Calculated properties

* Ag2LiRhH6 (Fm-3m): PET-OMAD-S (machine-learned potential) V/N 8.3 Å3/atom